DFT results

Task: estimate the r2SCAN meta-GGA result for Ti4CuO2 (space group P63/mmc).
Answer: D_calc 5.57 g/cc, signed distance to the hull of all other phases (positive above) 138 meV atom⁻¹, cohesion energy 5.62 eV per atom and DOS at E_F 0.72 per eV per atom

Q: What does r2SCAN meta-GGA give for KNbTeO6 (space group Ima2)?
A: The D_calc is 4.33 g/cc and the cohesion energy is 4.99 eV per atom.

Task: estimate the r2SCAN meta-GGA result for Fe3Si (space group Pm-3n).
Answer: D_calc 6.99 g/cc, signed distance to the hull of all other phases (positive above) -28 meV atom⁻¹, cohesion energy 4.88 eV per atom and DOS at E_F 0.39 per eV per atom
Experiment gives Fe3Si (cubic, Fm-3m) a density of 7.23 g/cm³.

Task: estimate the r2SCAN meta-GGA result for Zr5Sb2 (space group Ibam, orthorhombic).
Answer: D_calc 7.32 g/cc, signed distance to the hull of all other phases (positive above) 72 meV atom⁻¹, cohesion energy 5.35 eV per atom and DOS at E_F 0.74 per eV per atom

Task: estimate the r2SCAN meta-GGA result for MgPt5Ag2 (space group P4/mmm, tetragonal).
Answer: D_calc 16.06 g/cc, signed distance to the hull of all other phases (positive above) 68 meV atom⁻¹, cohesion energy 4.75 eV per atom and DOS at E_F 0.83 per eV per atom

Task: estimate the BEEF-vdW result for Ca2NiCuAs2 (space group P-6m2, hexagonal).
Answer: D_calc 4.77 g/cc, signed distance to the hull of all other phases (positive above) 5 meV atom⁻¹ and DOS at E_F 0.45 per eV per atom

Q: What does r2SCAN meta-GGA give for BaThZn2Si2 (space group P-3m1)?
A: The D_calc is 6.49 g/cc, the signed distance to the hull of all other phases (positive above) is 13 meV atom⁻¹, the cohesion energy is 3.94 eV per atom and the DOS at E_F is 0.56 per eV per atom.

Q: What does r2SCAN meta-GGA give for V3Pd22In7 (space group Fmmm, orthorhombic)?
A: The D_calc is 10.83 g/cc, the cohesion energy is 4.23 eV per atom and the DOS at E_F is 0.452 per eV per atom.

Q: What does r2SCAN meta-GGA give for Tm2Ge2O7 (space group Fd-3m)?
A: The D_calc is 8.36 g/cc and the signed distance to the hull of all other phases (positive above) is -58 meV atom⁻¹.

Task: estimate the r2SCAN meta-GGA result for rubidium niobate (space group R3m, rhombohedral).
Answer: D_calc 5.48 g/cc, signed distance to the hull of all other phases (positive above) 28 meV atom⁻¹ and cohesion energy 5.84 eV per atom

Task: estimate the r2SCAN meta-GGA result for LaCeScPN5 (space group Fmmm, orthorhombic).
Answer: D_calc 6.34 g/cc and cohesion energy 5.91 eV per atom

Task: estimate the r2SCAN meta-GGA result for ordered TiTa0.5Nb0.5ReAu (space group Pmma, orthorhombic).
Answer: D_calc 14.46 g/cc, signed distance to the hull of all other phases (positive above) 4 meV atom⁻¹, cohesion energy 6.10 eV per atom and DOS at E_F 0.33 per eV per atom